Simulation summary

Formula	Method	Remark	Log10 of the rate of crossing the barrier through the sheet in s⁻¹ (per opening, from the gas at 1 bar, 25 °C)	Log10 of the rate of crossing the barrier through the sheet in s⁻¹ (per opening, from the gas at 1 bar, 400 °C)
single He atom on a freestanding 1H-WSe2 monolayer with one Se vacancy in the top surface	transition-state theory on rev-vdW-DF2 on r2SCAN+rVV10 geometries	not checked against measurements; rough, by a factor of ten or more; no tunnelling	-78.3	-31.0
one He atom on free-standing monolayer 1H-MoSe2 with one Se vacancy in the upper face	transition-state theory on HSE06-D3(BJ) on r2SCAN+rVV10 geometries	not checked against measurements; rough, by a factor of ten or more; no tunnelling	-70.6	-27.6